DFT results

Calculations on mode I cleavage on (100) in cubic barium difluoride (BaF2) (Fm-3m) (CaF2-type lattice, cut with a step, lateral cell 4.38 by 8.76 Å) with r2SCAN (remark: not checked against measurements) yield a relaxed work of separation W_sep for the lowest-energy structure found with r2SCAN (both surfaces combined) of 1.373 J m-2.